Calculated properties

cubic SiC (space group F-43m), interstitial C at the core of the pure-edge Lomer dislocation with Si core atoms, Burgers vector 1/2⟨110⟩, line along ⟨110⟩, glide plane (001), core structure: 5/7 ring, one defect per 12.3 Å of line; dielectric-dependent r2SCAN hybrid on r2SCAN geometries (remark: the same calculation in r2SCAN missed its lab check in Si; the crystal between the cell's cores is strongly sheared); binding energy to the dislocation in charge state +1 (positive = attractive): 4.06 eV
cubic GaAs (space group F-43m), substitutional C on the Ga site at the Ga-core vacancy-type Frank partial, 1/3⟨111⟩ partial dislocation, line along ⟨110⟩, fault in the (111) plane, core configuration of lowest energy found, periodic images of the defect 16.0 Å apart along the line; r2SCAN (remark: this method missed its lab check in Si; includes the potential of a charged line, which depends on the cell); binding energy to the dislocation (positive = attractive) at a Fermi level 0.09 eV above the VBM: 1.40 eV; binding energy to the dislocation (positive = attractive) at a Fermi level 0.85 eV above the VBM: 2.57 eV
cubic GaSb (space group F-43m), Ga-site Cd at the 30° Sb-core Shockley partial, Burgers vector 1/6⟨112⟩, line along ⟨110⟩, glide plane (111), core structure: glide set, with its core atoms paired along the line, one defect per 17.3 Å of line; r2SCAN (remark: this method missed its lab check in Si; includes the potential of a charged line, which depends on the cell); binding energy to the dislocation (positive = attractive) at a Fermi level 0.09 eV above the VBM: 0.42 eV; binding energy to the dislocation (positive = attractive) at a Fermi level 0.36 eV above the VBM: 0.42 eV
cubic Si (space group Fd-3m), 30° Shockley partial dislocation with an Na interstitial, Burgers vector 1/6⟨112⟩, line along ⟨110⟩, glide plane (111), core structure: glide set, with its core atoms paired along the line, one defect per 15.4 Å of line; r2SCAN (remark: this method missed its lab check); binding energy to the dislocation in charge state +1 (positive = attractive): 1.76 eV